First-principles data

ordered Si0.5Ge0.5 [Pmna] was studied in DFT (PBE), where its atomic volume equals 22.1 Å³ per atom. Mg2Zn2STe3 [Pm] was studied in PET-OMAD-S (machine-learned potential), where its atomic volume equals 27.9 Å³ per atom. Within DFT (PBE), Cu3Au-type Ni3Pt is found to have an atomic volume of 12.2 Å³ per atom. Within DFT (PBEsol), PbSi5 [C2/m] is found to have an atomic volume of 22.7 Å³ per atom.